Simulation summary

(100) orthorhombic ZrCoSi surface (#62), film thickness 12.8 Å / r2SCAN+rVV10 / DOS within ~0.2 eV of E$_{F}$: 0.680 states/eV per atom
orthorhombic YPdGa$_{2}$ (#63) / vdW-DF3-opt1 / DOS within ~0.2 eV of E$_{F}$: 0.426 states/eV per atom
(11$\bar{2}$0) rhombohedral CaPuO$_{4}$ surface (#166), film thickness 5.8 Å / PBEsol (remark: doubtful) / DOS within ~0.2 eV of E$_{F}$: 0.681 states/eV per atom / spin polarisation near the Fermi level: 100 %
(100) monoclinic FePd$_{6}$Zn$_{5}$ surface (#12), film thickness 13.0 Å / optB88-vdW / DOS within ~0.2 eV of E$_{F}$: 0.442 states/eV per atom / spin polarisation near the Fermi level: -39.78 % / maximum local spin moment: 3.170 Bohr magnetons
hexagonal chromium(III) nitride (CrN) (#194), (11$\bar{2}$0) surface, film thickness 4.0 Å / r2SCAN / DOS within ~0.2 eV of E$_{F}$: 0.713 states/eV per atom
(100) tetragonal SrRh$_{2}$Sn$_{2}$ surface (#139), film thickness 8.8 Å / PBEsol / DOS within ~0.2 eV of E$_{F}$: 0.503 states/eV per atom
PtHg, thin film exposing the (110) face, ca. 8 Å thick / LDA (VWN) / DOS within ~0.2 eV of E$_{F}$: 0.349 states/eV per atom
(001) cubic HfGe surface (#225), film thickness 5.4 Å / r2SCAN / DOS within ~0.2 eV of E$_{F}$: 0.328 states/eV per atom